{"compound": "CsCl-type TbZn", "method": "DFT-r2SCAN", "compression modulus [GPa]": 64}
{"compound": "triclinic Tl2AgVBr6", "space_group": "P-1, #2", "method": "r2SCAN+U+rVV10", "atomic volume [Å³/atom]": 28.9}
{"compound": "monoclinic C6H4S4", "space_group": "P2_1/c, #14", "method": "r2SCAN+rVV10 shifted to the HSE06 gap", "refractive index along the b axis at 589 nm": 1.89, "refractive index at 589 nm in a direction 19° from the a axis": 2.36, "refractive index at 589 nm at 57° to the c axis": 2.43}
{"compound": "trigonal PrGeBO5", "space_group": "P3_1, #144", "method": "DFT-r2SCAN", "atomic volume [Å³/atom]": 12.0}
{"compound": "rhombohedral LiInSn2Cl6", "space_group": "R3, #146", "method": "r2SCAN+rVV10", "electron eff. mass (ab plane) [m_0]": 1.1, "electron effective mass me* along the c direction [m_0]": 0.94}
{"compound": "cubic Yb4Mg4Fe3H22", "space_group": "P-43m, #215", "method": "DFT-r2SCAN", "per-atom electron population of the occupied H(1s) states": 1.2, "EF-referenced center of mass of the occupied H 1s partial DOS [eV]": -5.84}
{"compound": "monoclinic europium dicarbide", "space_group": "C2/c, #15", "method": "DFT-r2SCAN", "per-atom electron population of the occupied Eu(5d) states": 1.3, "EF-referenced center of mass of the occupied Eu 5d partial DOS [eV]": -4.24, "per-atom electron population of the occupied Eu(4f) states": 6.7, "EF-referenced center of mass of the occupied Eu 4f partial DOS [eV]": -0.23, "per-atom electron population of the occupied C(2p) states": 3.0, "EF-referenced center of mass of the occupied C 2p partial DOS [eV]": -4.14}
{"compound": "orthorhombic CsEuZnTe3", "space_group": "Cmcm, #63", "method": "r2SCAN+rVV10", "per-atom electron population of the occupied Cs(5p) states": 6.0, "EF-referenced center of mass of the occupied Cs 5p partial DOS [eV]": -8.25, "per-atom electron population of the occupied Eu(5d) states": 1.8, "per-atom electron population of the occupied Eu(4f) states": 6.6, "EF-referenced center of mass of the occupied Eu 4f partial DOS [eV]": -0.61, "per-atom electron population of the occupied Zn(3d) states": 10}
{"compound": "monoclinic C5H5CdIN6O", "space_group": "P2_1/c, #14", "method": "r2SCAN+rVV10 shifted to the HSE06 gap", "refractive index along the b axis at 589 nm": 1.72, "refractive index at 589 nm in a direction 26° from the a axis": 1.75, "refractive index at 589 nm at 49° to the c axis": 2.00}
{"compound": "monoclinic SrBSe3", "space_group": "P2_1/c, #14", "method": "r2SCAN+rVV10", "out-of-plane hole effective mass (⊥ ab) [m_0]": 1.2, "hole effective mass along [100] [m_0]": 2.2, "mh* along b [m_0]": 2.3}
{"compound": "LaRhAl", "space_group": "Pnma", "method": "DFT-r2SCAN", "La 5d PDOS at EF (states/eV/La atom)": 0.56, "La 4f PDOS at EF (states/eV/La atom)": 0.077, "Rh 4d PDOS at EF (states/eV/Rh atom)": 0.33, "Al 3p PDOS at EF (states/eV/Al atom)": 0.44}
{"compound": "PdPoI2", "space_group": "P21/m", "method": "r2SCAN+rVV10", "mean Bader basin volume V_Bader of Pd [Å3]": 19.2, "mean Bader basin volume V_Bader of Po [Å3]": 27.7, "mean Bader basin volume V_Bader of I [Å3]": 40.4}
{"compound": "orthorhombic Na3IO4", "space_group": "Pmn2_1, #31", "method": "DFT-r2SCAN", "electron effective mass me* along the c direction [m_0]": 0.55, "electron effective mass along b [m_0]": 0.56}
{"compound": "orthorhombic Ca3Pd3Sn", "space_group": "Cmcm, #63", "method": "DFT-r2SCAN", "interband part of Im ε(ω) at a photon energy of 0.5 eV": 78, "interband part of Im ε(ω) at a photon energy of 0.75 eV": 54, "interband part of Im ε(ω) at a photon energy of 1 eV": 33, "interband part of Im ε(ω) at a photon energy of 1.25 eV": 22, "interband part of Im ε(ω) at a photon energy of 1.5 eV": 17, "interband part of Im ε(ω) at a photon energy of 2 eV": 8.5}
{"compound": "orthorhombic Na3Zn2O4", "space_group": "Pnnm, #58", "method": "DFT-r2SCAN", "Zn 3d PDOS at EF (states/eV/Zn atom)": 0.23, "O 2p PDOS at EF (states/eV/O atom)": 0.76}
{"compound": "monoclinic La8Co2In", "space_group": "C2/m, #12", "method": "DFT-r2SCAN", "shear modulus [GPa]": 12.3, "Young's modulus [GPa]": 32.8, "negative ratio of transverse to axial strain": 0.33, "ρ_calc [g/cm^3]": 6.76, "bulk modulus (K) [GPa]": 30.9, "universal elastic anisotropy index": 4.4}